First-principles data

A sheet of Mo2 Se1 Te7 W2 was studied in DFT-PBEsol, where its mean distance to the nearest neighbour equals 2.661 Å, its height between the outermost atoms equals 4.139 Å, its lattice constant a equals 6.766 Å, its lattice constant b equals 12.49 Å, its mean distance from Te to its 3 nearest neighbours equals 2.751 Å and its mean distance from Se to its 3 nearest neighbours equals 2.510 Å.

HfWN2 (P-6m2) was studied in rev-vdW-DF2, where its density of states within about 0.4 eV of the Fermi level equals 0.181 states/eV per atom.

Within DFT-PBE, the chalcopyrite-type LiPN$_{2}$(110) surface (9.7 Å thick film) is found to have an ionization energy of 6.08 eV.

Within PBE+D3(BJ), Mo1 S1 Se1 (P-3m1) is found to have a volume of 18.6 Å³ per atom.

Se4 Sn1 Ta1 (P2/m) was studied in PET-OMat-S (machine-learned potential) (remark: doubtful: it includes the strain energy of another functional's geometry), where its formation energy equals -0.53 eV per atom.

the Cd1 S2 Zn1(11-20) surface (R3m) (4.0 Å thick film) was studied in PET-OMat-S (machine-learned potential), where its surface energy equals 0.26 J/m².

Within DFT-r2SCAN, Cd2Hg2MgZn3Se8 (Cm) is found to have a hole mass (harmonic mean over directions) of 0.219 m_e.

the Ga3 Os1(001) surface (P4$_{2}$/mnm) (16.9 Å thick film) was studied in DFT-r2SCAN, where its theoretical band gap equals 0.00 eV.

The (11-20) surface of Mg2AsCl (R3m) (8.7 Å film) was studied in PBE+D3, where its electron affinity equals 4.38 eV.

the Mo1 W1(100) surface (Cmmm) (4.7 Å thick film) was studied in PET-OMAD-S (machine-learned potential), where its surface energy equals 3.94 J/m².

the Au1 Pd1(11-20) surface (R-3m) (5.7 Å thick film) was studied in DFT-PBE, where its work function equals 5.14 eV.

the ε-Ti$_{2}$N(001) surface (P4$_{2}$/mnm) (7.6 Å thick film) was studied in DFT-PBE, where its density of states within about 0.2 eV of the Fermi level equals 0.970 states/eV per atom.